* unsupported 8-cation-layer Hf<sub>0.5</sub>Zr<sub>0.5</sub>O<sub>2</sub> (100) slab cleaved from the tetragonal P42/nmc phase, indexed on a 3.6 × 3.6 × 5.2 Å cell, Hf and Zr in alternate planes, at -3% biaxial strain, bare: HSE06 on r²SCAN+rVV10 geometries (remark: not checked against measurements; the film left that phase as it relaxed, and what it became depends on the search; the k-mesh can miss a band edge) ionisation energy (face with the higher vacuum level) 7.11 eV, ionisation energy (face with the lower vacuum level) 6.92 eV, electron affinity (face with the higher vacuum level) 2.48 eV, electron affinity (face with the lower vacuum level) 2.29 eV, theoretical band gap (counting any surface states) 4.63 eV
* m-ZrO<sub>2</sub> (-111) slab in vacuum (P21/c, 3 cation layers), with 4 H2O taken up on each face per 44 Å² cell: one-shot HSE06 on r²SCAN+rVV10 orbitals and geometries (remark: this method missed its lab check; some molecules are loosely bound and turn easily; sensitive to the arrangement of H; the k-mesh can miss a band edge) ionisation energy (from the bulk band edge, face with the higher vacuum level) 7.29 eV, ionisation energy (from the bulk band edge, face with the lower vacuum level) 6.37 eV
* polar o-phase (Pca21) HfO<sub>2</sub> (111) film with 5 layers of metal ions and vacuum on both sides, polar axis c, in-plane lattice relaxed, with areas as cut, bare: one-shot HSE06 on r²SCAN+rVV10 orbitals and geometries (remark: this method missed its lab check; the k-mesh can miss a band edge) ionisation energy (from the bulk band edge, polarization's positive face) 6.93 eV, ionisation energy (from the bulk band edge, polarization's negative face) 9.33 eV